We ran TASK on an O vacancy near the interface of Al2O3 on cation-terminated In0.5Ga0.5As(001) (0.8 Å into the amorphous Al2O3 from interface 2, the lower cation-terminated (001) face of In0.5Ga0.5As against Al2O3, at a site bonded to 1 Al + 1 Ga + 1 In) (remark: one site in one model; a metastable level in HSE06; includes a wider rearrangement of the stack; a lower structure may be missing; the same calculation in HSE06 missed its lab check) and found that its +2/+1 CTL relative to the In₀.₅Ga₀.₅As VBM is 0.04 eV.